First-principles data

Formula; Case; Method; Remark; Adsorption energy (negative if bound) [eV]
O3 adsorbed on the α-cristobalite SiO2 (101) surface (4.9 single silanols nm⁻²); non-dissociative adsorption, θ = 0.61 nm⁻²; rev-vdW-DF2//r²SCAN+rVV10; the same calculation in r2SCAN+rVV10 missed its lab check; -0.25